Calculated properties

## diamond cubic elemental silicon (Fd-3m, no. 227), carbon–fluorine complex (C_Si–F_i), charge -1, Cs but nearly C2v symmetry, local vibrational mode: the 2nd highest of 3
DFT (r2SCAN) results
vibrational frequency in the harmonic approximation: 646 1/cm
harmonic frequency calculated in the 64-atom host supercell with one k-point: 640 1/cm
vibrational frequency in the harmonic approximation with the defect's C labelled as ¹³C rather than ¹²C: 625 1/cm

## B-substituted wurtzite Ga0.75Sc0.25N (4.17% cation-site substitution), stress-free, one quasi-random Ga34Sc12B2N48 cell, uniform polarization reversal through the layered hexagonal structure
r²SCAN+rVV10 results
remark: not checked against measurements
energy barrier for polarization reversal: 252.6 meV per formula unit
energy difference between the reversed and initial states at fixed dopant positions: -0.3 meV per formula unit

## the product complex of the gas-phase reaction HfI4 + SiCl(OSiH3)3 → HfClI3 + SiI(OSiH3)3, singlet; second reactant: a molecular model of a chloride; surface modeled: silica
PW6B95-D3(BJ)//ωB97X-D3(BJ) results
remark: not checked against measurements
298 K enthalpy referenced to the isolated reactants: -46.7 kJ/mol

## the reactant complex of the gas-phase addition WOF4 + CH3OH → W(CH3O)(OH)F4, singlet
PW6B95-D3(BJ)//ωB97X-D3(BJ) results
remark: not checked against measurements
298 K enthalpy referenced to the isolated reactants: -41.9 kJ/mol

## β-Ga2O3, Tc substitutional on Ga, global-minimum configuration found for each charge state
DFT (r2SCAN) results
remark: not checked against measurements
ε(+1/0) − Ev: 2.88 eV
pressure coefficient of the energy separation from the VBM up to the (+1/0) level: 8 meV/GPa
rate of change with pressure of EC − ET for the (+1/0) level: 38 meV/GPa

## interstitial H in amorphous In-Ga oxide (In:Ga = 3:1), mean over sites
hybrid DFT (HSE06) results
remark: a learned potential made the glass; not checked against measurements; in r2SCAN it would probably ionise first at some sites
lowest saddle-point energy relative to the initial site for one H hop between metals, q = -1: 0.75 eV

## bare Si(001)-2×1 surface with one C atom buried just below the reaction site, reaction AsH3(g) → AsH2* + H* (dissociative adsorption) at the two atoms of one dimer (bare Si and bare Si), 2.36 nm² cell
HSE06-D3(BJ)//r²SCAN+rVV10 results
remark: r2SCAN+rVV10 missed its lab check on barriers
ΔE‡ (from the adsorbed state): 0.52 eV
energy of the transition state above the separated reactants: -0.52 eV
ΔE‡_rev: 2.30 eV

## gaseous SbOBr2, name: dibromooxoantimony
ωB97M-V without VV10//ωB97X-D3(BJ) results
remark: not checked against measurements
mean static electronic polarisability: 13.7 Å³

## reaction MoH* + H* → Mo* + H2* on Si-terminated Mo5Si3(110)
RPBE//rev-vdW-DF2 results
remark: only an estimate, as no saddle converged
barrier height from the separately adsorbed reactants: 0.97 eV

## a-InZnO (In:Zn = 1:3), O atom (bonded to 4 Zn; 3.75 Å from the defect) at an O vacancy holding two H (charge +2; as one H on metal and a hydroxyl; the missing O was bonded to 1 In and 3 Zn; nearest metals Zn at 1.9 Å, Zn at 1.9 Å, In at 2.4 Å, Zn at 2.5 Å and Zn at 3.0 Å)
LAK on r²SCAN geometries results
remark: such values missed their lab check; a learned potential made the glass
C_Q (e²qQ/h) of ¹⁷O: 0.97 MHz

## bare W(110) facet, reaction SiH2Cl2 → SiH2Cl* + Cl* (dissociative adsorption), 1.13 nm² cell
r²SCAN+rVV10 results
remark: this method missed its lab check on barriers; a barrierless path may exist; a lower path may exist
ΔE‡ (from the adsorbed state): 0.05 eV
energy of the transition state above the separated reactants: -3.09 eV
ΔE‡_rev: 0.88 eV

## a-HfO2 slab with 6.7 surface OH per nm², reaction O-H* + Hf(NMe2)4 → O-Hf(NMe2)3* + HNMe2 (Hf(NMe2)4 = tetrakis(dimethylamido)hafnium) at a full inhibitor layer of butylamine (bound by BuNH2 + OH* → C4H10N* + H2O; 4.2 per nm²), less one molecule per cell,, 1.19 nm² cell, gas at 10 Pa
transition-state theory on rev-vdW-DF2//r²SCAN+rVV10 results
remark: not checked against measurements; from a constrained structure, not a true saddle; one patch of a glass that a learned potential made; the separated products may be too high; the top may be a constrained point on the way into the layer; with estimated vibrations
base-10 logarithm of the per-site net rate in s⁻¹ at 150 °C, assuming no competing reactions: -7.9
base-10 logarithm of the per-site net rate in s⁻¹ at 250 °C, assuming no competing reactions: -7.8
base-10 logarithm of the per-site net rate in s⁻¹ at 350 °C, assuming no competing reactions: -7.8

## electron-impact cracking of CHFBrI gas to CHFI⁺ + Br + 2e⁻
r²SCAN-D4//ωB97X-D3(BJ) results
thermochemical threshold at 0 K: 10.82 eV

## a-InGaZnO4 (low density, 5.24 g/cc), Ga atom (with a share of the trapped electrons; neighbours O at 1.86, 1.87 and 1.92 Å; nearest metal Ga at 2.44 Å; 1.45 Å from the defect) at an O vacancy (charge 0; the missing O was bonded to 2 Ga and 1 Zn; nearest metals Ga at 1.5 Å, Ga at 1.6 Å, Zn at 1.9 Å, Zn at 3.1 Å and Ga at 3.7 Å)
DFT (r2SCAN) results
remark: such values missed their lab check; a learned potential made the glass
C_Q (e²qQ/h) of ⁷¹Ga: 18.0 MHz
ηQ: 0.67

## an O vacancy in amorphous In-Ga oxide (In:Ga = 2:1), Fermi level at the conduction band minimum, against ½O2
HSE06 (relaxed in HSE06) results
remark: a learned potential made the glass; not checked against measurements; some of its traps are shallow in r2SCAN, and may ionise in a larger cell
site-to-site variation (standard deviation) of ΔHf for the defect with charge 0: 0.45 eV

## bare Ru(0001), reaction TiCl4 → TiCl3* + Cl* at a full inhibitor layer of acetic acid (bound by AcOH → C2H3O2* + ½ H2; 7.6 per nm²), less one molecule per cell,, 1.57 nm² cell, gas at 10 Pa
transition-state theory on optB88-vdW//r²SCAN+rVV10 results
remark: not checked against measurements; from a constrained structure, not a true saddle; includes a rearrangement of the surface; the top may be a constrained point on the way into the layer; with estimated vibrations
common logarithm of the forward reaction rate coefficient (per second, from the adsorbed state) at 250 °C: 4.4

## copper (Cu) (Fm-3m, no. 225), Au_Cu at the (111) extrinsic stacking fault
DFT (r2SCAN) results
Bader charge of Au at the site nearest the fault plane: -0.58 e
nearest-neighbour distance of Au at the site closest to the fault plane: 2.588 Å
net atomic charge of Au from Bader analysis, far from the fault: -0.58 e
Au nearest-neighbour distance far from the fault plane: 2.588 Å
relaxation volume far from the fault: 7.0 Å³

## the Σ3 (111)[1-10] symmetric tilt grain boundary in CsCl-type NiAl, pulled along its normal at 0 K with the lateral lattice held, 32-site bicrystal 4.0 Å across at its narrowest with boundaries 14 Å apart, 450 eV cutoff, strain counted from the clean bicrystal's length
DFT (r2SCAN) results
distance between the Al-Ni neighbours that the load stretches most (at the highest stress): 3.27 Å
radius of the largest void, to the nearest nucleus (at the highest stress): 2.3 Å
largest lateral slip between neighbouring atoms (at the highest stress): 0.0 Å

## α-quartz silicon(IV) oxide (P3_221, no. 154), iridium substitutional on silicon (Ir_Si), net spin 1 μB at charge +2 and 0 μB at charge +1
DFT (r2SCAN) results
remark: one charge would lose its carrier to a band; such barriers missed their lab check, and real ones can be far lower
height of the crossing point above the initial-state minimum in the configuration coordinate diagram, hole capture at q = +1: 0.44 eV

## gas-phase reaction e + IrF3(OH) → IrF2(OH) + F⁺ + 2e
PBE0-D3(BJ)//ωB97X-D3(BJ) results
remark: not checked against measurements
thermochemical threshold at 0 K: 21.18 eV

## polar Pca2₁ ZrO2 containing Mn on 9.38% of cation sites together with compensating O-site vacancies on 4.69% of O sites, stress-free, one quasi-random Zr29Mn3O61 cell, single domain, axis 1 the long one and 3 along the polarization as counted from fluorite
hybrid DFT (HSE06) results
remark: not checked against measurements; a more distorted form of the stress-free polar phase is lower
stiffness coefficient C11: 296 GPa
stiffness coefficient C22: 367 GPa
stiffness coefficient C33: 359 GPa
stiffness coefficient C23: 122 GPa
stiffness coefficient C13: 89 GPa
stiffness coefficient C12: 118 GPa

## gas-phase reaction Al(iPr-amd)(CH3)2 → Al(CH3)2 + iPr-amd, iPr-amd: N,N'-diisopropylacetamidinate
r²SCAN-D4//PBE0-D3(BJ) results
remark: not checked against measurements
heat of reaction, ΔH, at 298 K: 483.8 kJ/mol

## layered hexagonal (held flat) AlN with Y on 16.7% of the cation sites, clamped to the wurtzite phase's (0001) plane at +3% biaxial strain, one quasi-random Al40Y8N48 cell
DFT (LDA) results
remark: not checked against measurements
a-axis length: 3.302 Å
lattice constant c: 4.421 Å

## LaZnGa (P6_3/mmc, no. 194), r2SCAN structure
LAK + Boltzmann transport with a constant relaxation time results
remark: the same calculation in r2SCAN missed its lab check on Hall coefficients for a constant mean free path; the mean Hall coefficient's sign depends on the scattering that is assumed
low-field ordinary Hall constant at 295 K for a field applied along the a direction (positive if hole-like): 2.14 ×10⁻¹⁰ m³/C
initial slope dρ_H/dB of the ordinary Hall resistivity at 295 K for B ∥ c (negative if electron-like): 10.2 ×10⁻¹⁰ m³/C
orientationally averaged weak-field ordinary Hall coefficient at 295 K: 4.83 ×10⁻¹⁰ m³/C

## a free-standing (100) film of 5 cation layers cut from body-centred tetragonal (P42/mnm) GaN, indexed on a 5.5 × 5.5 × 3.2 Å cell, bare
PBEsol on r²SCAN+rVV10 geometries results
remark: not checked against measurements
surface energy σ (mean of both faces): 1.21 J m-2
excess energy over wurtzite bulk (P63mc): 377.5 meV per cation
energy of the crystal that it was cut from relative to the bulk wurtzite (P63mc) phase: 114.1 meV per cation
absolute vacuum-level difference between the two surfaces: 0.00 eV

## an isolated pair of neutral B and Y atoms, lowest electronic state found, classical scattering by the repulsive part of the potential, by centre-of-mass energy
scalar-relativistic PBE0 results
remark: not checked against measurements
diffusion cross section at 100 eV: 2.41 Å²
diffusion cross section at 300 eV: 1.34 Å²
diffusion cross section at 1000 eV: 0.596 Å²
diffusion cross section at 3000 eV: 0.247 Å²

## bare anatase TiO2(101), etch step HF(g) → F (on 1 Ti) + H (on 1 O) (HF splitting its H-F bond, starting over Ti and O), 1.16 nm² cell
r²SCAN+rVV10 results
remark: not checked against measurements
binding energy of the reactant on the surface before reaction (negative if bound): -0.70 eV
reaction energy from the separated reactants to the product: -1.23 eV

## amorphous Si3N4, surface groups: 4.3 NH2/nm² + 4.3 NH/nm², reaction [C5H7O2]* + RuO4 → [C5H7O2]O2RuO2* at a full inhibitor layer of acetylacetone (enol) (bound by Hacac + NH2* → C5H7O2* + NH3; 3.4 per nm²), less one molecule per cell,, 1.16 nm² cell
r²SCAN+rVV10 results
remark: an unconfirmed saddle; one patch of a glass that a learned potential made; the slab has a lower form
shorter reacting C-O distance at the transition state: 2.01 Å
longer reacting C-O distance at the transition state: 2.04 Å

## (111) SrTiO3/SrZrO3 perovskite SL, 2 and 2 cation planes in turn, stress-free
DFT (LDA) results
remark: not checked against measurements
energy with respect to 0.5 SrTiO3 + 0.5 SrZrO3 in their perovskite phases: 92.6 meV per formula unit

## TiI4 adsorbed on Si-terminated TiSi(210) (axes b < c < a)
RPBE//rev-vdW-DF2 results
remark: the same calculation in rev-vdW-DF2 missed its lab check
adsorption energy, with more negative values meaning stronger binding: -1.05 eV
E_f [reference phases: Ti(s), HI(g), H2(g)]: -5.42 eV

## alpha-aluminum(III) oxide (R-3c, no. 167), interstitial hydrogen (H_i)
DFT (r2SCAN) results
hydrogen Bader net charge at a total defect charge of +1: 0.60 e
hydrogen Bader net charge at a total defect charge of -1: -0.80 e

## the gas-phase dissociative ionization e⁻ + GaBr3(OMe2) → GaBr3 + Me2O⁺ + 2 e⁻
ωB97M-V//ωB97X-D3(BJ) results
remark: not checked against measurements
thermochemical threshold at 0 K: 10.72 eV